RPBE run on epitaxial W strained to the in-plane lattice of Zn(0001) (remark: the same calculation in r2SCAN+rVV10 missed its lab check on wetting) finished: differential formation energy per atom of monolayer 1, unstrained bulk metal reference (wetting if negative) = 1.65 eV, energy per atom to add ML 2, referenced to strain-free bulk metal = 0.49 eV, formation energy of the first monolayer per unit area, from the bulk metal and the bare substrate = 4.27 J/m^2, Eb(1 ML) = (E_slab + N E_atom − EML/slab)/N = 6.00 eV, energy cost per atom of placing the first monolayer in the second layer, with the substrate's top layer above it = -0.55 eV
RPBE run on epitaxial Nb strained to the in-plane lattice of Au(110) (remark: the same calculation in r2SCAN+rVV10 missed its lab check on wetting) finished: differential formation energy per atom of monolayer 1, unstrained bulk metal reference (wetting if negative) = 1.23 eV, energy per atom to add ML 2, referenced to strain-free bulk metal = 0.11 eV, energy per atom to add ML 3, referenced to strain-free bulk metal = -0.11 eV, formation energy of the first monolayer per unit area, from the bulk metal and the bare substrate = 1.58 J/m^2, Eb(1 ML) = (E_slab + N E_atom − EML/slab)/N = 5.15 eV, energy cost per atom of placing the first monolayer in the second layer, with the substrate's top layer above it = -1.16 eV
rev-vdW-DF2 run on epitaxial Fe strained to the in-plane lattice of Pd(110) (remark: the same calculation in r2SCAN+rVV10 missed its lab check on wetting) finished: differential formation energy per atom of monolayer 1, unstrained bulk metal reference (wetting if negative) = -0.02 eV, energy per atom to add ML 2, referenced to strain-free bulk metal = 0.65 eV, energy per atom to add ML 3, referenced to strain-free bulk metal = -0.05 eV, formation energy of the first monolayer per unit area, from the bulk metal and the bare substrate = -0.02 J/m^2, Eb(1 ML) = (E_slab + N E_atom − EML/slab)/N = 5.05 eV, energy cost per atom of placing the first monolayer in the second layer, with the substrate's top layer above it = -0.23 eV
RPBE run on pseudomorphic Mo on Au(111) (remark: the same calculation in r2SCAN+rVV10 missed its lab check on wetting) finished: differential formation energy per atom of monolayer 1, unstrained bulk metal reference (wetting if negative) = 1.69 eV, energy per atom to add ML 2, referenced to strain-free bulk metal = -0.36 eV, energy per atom to add ML 3, referenced to strain-free bulk metal = 0.52 eV, formation energy of the first monolayer per unit area, from the bulk metal and the bare substrate = 3.54 J/m^2, Eb(1 ML) = (E_slab + N E_atom − EML/slab)/N = 3.96 eV, energy cost per atom of placing the first monolayer in the second layer, with the substrate's top layer above it = -0.87 eV
RPBE run on epitaxial Re strained to the in-plane lattice of Pd(100) (remark: the same calculation in r2SCAN+rVV10 missed its lab check on wetting; the program warned about an electronic state; the slab's magnetism may be an artefact) finished: differential formation energy per atom of monolayer 1, unstrained bulk metal reference (wetting if negative) = 1.41 eV, energy per atom to add ML 2, referenced to strain-free bulk metal = -0.32 eV, energy per atom to add ML 3, referenced to strain-free bulk metal = 0.10 eV, formation energy of the first monolayer per unit area, from the bulk metal and the bare substrate = 2.86 J/m^2, Eb(1 ML) = (E_slab + N E_atom − EML/slab)/N = 5.63 eV, energy cost per atom of placing the first monolayer in the second layer, with the substrate's top layer above it = -1.35 eV
PBEsol run on pseudomorphic Ag on Pt(110) (remark: the same calculation in r2SCAN+rVV10 missed its lab check on wetting) finished: differential formation energy per atom of monolayer 1, unstrained bulk metal reference (wetting if negative) = -0.61 eV, energy per atom to add ML 2, referenced to strain-free bulk metal = -0.03 eV, energy per atom to add ML 3, referenced to strain-free bulk metal = -0.04 eV, formation energy of the first monolayer per unit area, from the bulk metal and the bare substrate = -0.89 J/m^2, Eb(1 ML) = (E_slab + N E_atom − EML/slab)/N = 3.69 eV, energy cost per atom of placing the first monolayer in the second layer, with the substrate's top layer above it = 0.76 eV
PBEsol run on pseudomorphic Ru on bare MgO(100) (remark: the same calculation in r2SCAN+rVV10 missed its lab check on wetting; a layer relaxed to another structure in this method) finished: differential formation energy per atom of monolayer 1, unstrained bulk metal reference (wetting if negative) = 3.49 eV, energy per atom to add ML 2, referenced to strain-free bulk metal = -0.64 eV, formation energy of the first monolayer per unit area, from the bulk metal and the bare substrate = 6.36 J/m^2, Eb(1 ML) = (E_slab + N E_atom − EML/slab)/N = 4.28 eV
rev-vdW-DF2 run on epitaxial Cu strained to the in-plane lattice of Ir(111) (remark: the same calculation in r2SCAN+rVV10 missed its lab check on wetting) finished: differential formation energy per atom of monolayer 1, unstrained bulk metal reference (wetting if negative) = -0.21 eV, energy per atom to add ML 2, referenced to strain-free bulk metal = -0.02 eV, energy per atom to add ML 3, referenced to strain-free bulk metal = 0.06 eV, formation energy of the first monolayer per unit area, from the bulk metal and the bare substrate = -0.53 J/m^2, Eb(1 ML) = (E_slab + N E_atom − EML/slab)/N = 3.81 eV, energy cost per atom of placing the first monolayer in the second layer, with the substrate's top layer above it = 0.39 eV
PBEsol run on epitaxial Rh strained to the in-plane lattice of Pd(110) (remark: the same calculation in r2SCAN+rVV10 missed its lab check on wetting) finished: differential formation energy per atom of monolayer 1, unstrained bulk metal reference (wetting if negative) = 0.67 eV, energy per atom to add ML 2, referenced to strain-free bulk metal = 0.00 eV, energy per atom to add ML 3, referenced to strain-free bulk metal = 0.03 eV, formation energy of the first monolayer per unit area, from the bulk metal and the bare substrate = 1.01 J/m^2, Eb(1 ML) = (E_slab + N E_atom − EML/slab)/N = 6.01 eV, energy cost per atom of placing the first monolayer in the second layer, with the substrate's top layer above it = -0.36 eV
RPBE run on epitaxial Zn strained to the in-plane lattice of Cu(100) (remark: the same calculation in r2SCAN+rVV10 missed its lab check on wetting) finished: differential formation energy per atom of monolayer 1, unstrained bulk metal reference (wetting if negative) = -0.28 eV, energy per atom to add ML 2, referenced to strain-free bulk metal = 0.04 eV, energy per atom to add ML 3, referenced to strain-free bulk metal = 0.07 eV, formation energy of the first monolayer per unit area, from the bulk metal and the bare substrate = -0.66 J/m^2, Eb(1 ML) = (E_slab + N E_atom − EML/slab)/N = 1.02 eV, energy cost per atom of placing the first monolayer in the second layer, with the substrate's top layer above it = 0.17 eV
rev-vdW-DF2 run on pseudomorphic Cu/WC(0001) with a clean, W-terminated substrate (remark: the same calculation in r2SCAN+rVV10 missed its lab check on wetting) finished: differential formation energy per atom of monolayer 1, unstrained bulk metal reference (wetting if negative) = -0.22 eV, energy per atom to add ML 2, referenced to strain-free bulk metal = 0.06 eV, energy per atom to add ML 3, referenced to strain-free bulk metal = 0.20 eV, formation energy of the first monolayer per unit area, from the bulk metal and the bare substrate = -0.49 J/m^2, Eb(1 ML) = (E_slab + N E_atom − EML/slab)/N = 3.82 eV
r²SCAN+rVV10 run on epitaxial Pd strained to the in-plane lattice of Mo(110) (remark: this method missed its lab check on wetting; this method wrongly makes the bulk metal magnetic) finished: differential formation energy per atom of monolayer 1, unstrained bulk metal reference (wetting if negative) = -0.75 eV, energy per atom to add ML 2, referenced to strain-free bulk metal = 0.05 eV, energy per atom to add ML 3, referenced to strain-free bulk metal = 0.15 eV, formation energy of the first monolayer per unit area, from the bulk metal and the bare substrate = -1.72 J/m^2
rev-vdW-DF2 run on epitaxial Al strained to the in-plane lattice of Nb(110) (remark: the same calculation in r2SCAN+rVV10 missed its lab check on wetting) finished: differential formation energy per atom of monolayer 1, unstrained bulk metal reference (wetting if negative) = -0.72 eV, energy per atom to add ML 2, referenced to strain-free bulk metal = -0.08 eV, energy per atom to add ML 3, referenced to strain-free bulk metal = 0.03 eV, formation energy of the first monolayer per unit area, from the bulk metal and the bare substrate = -1.50 J/m^2, Eb(1 ML) = (E_slab + N E_atom − EML/slab)/N = 4.07 eV, energy cost per atom of placing the first monolayer in the second layer, with the substrate's top layer above it = 0.56 eV
PBEsol run on pseudomorphic Pd/WC(0001) with a clean, W-terminated substrate (remark: the same calculation in r2SCAN+rVV10 missed its lab check on wetting) finished: differential formation energy per atom of monolayer 1, unstrained bulk metal reference (wetting if negative) = -0.92 eV, energy per atom to add ML 2, referenced to strain-free bulk metal = -0.05 eV, energy per atom to add ML 3, referenced to strain-free bulk metal = 0.22 eV, formation energy of the first monolayer per unit area, from the bulk metal and the bare substrate = -2.01 J/m^2, Eb(1 ML) = (E_slab + N E_atom − EML/slab)/N = 5.36 eV
r²SCAN+rVV10 run on pseudomorphic Hf on Ta(100) (remark: this method missed its lab check on wetting) finished: differential formation energy per atom of monolayer 1, unstrained bulk metal reference (wetting if negative) = -0.66 eV, energy per atom to add ML 2, referenced to strain-free bulk metal = 0.32 eV, energy per atom to add ML 3, referenced to strain-free bulk metal = 0.08 eV, formation energy of the first monolayer per unit area, from the bulk metal and the bare substrate = -0.98 J/m^2, Eb(1 ML) = (E_slab + N E_atom − EML/slab)/N = 7.35 eV, energy cost per atom of placing the first monolayer in the second layer, with the substrate's top layer above it = 1.23 eV
RPBE run on epitaxial Cu strained to the in-plane lattice of Os(0001) (remark: the same calculation in r2SCAN+rVV10 missed its lab check on wetting) finished: differential formation energy per atom of monolayer 1, unstrained bulk metal reference (wetting if negative) = -0.27 eV, energy per atom to add ML 2, referenced to strain-free bulk metal = 0.01 eV, energy per atom to add ML 3, referenced to strain-free bulk metal = 0.04 eV, formation energy of the first monolayer per unit area, from the bulk metal and the bare substrate = -0.67 J/m^2, Eb(1 ML) = (E_slab + N E_atom − EML/slab)/N = 3.31 eV, energy cost per atom of placing the first monolayer in the second layer, with the substrate's top layer above it = 1.08 eV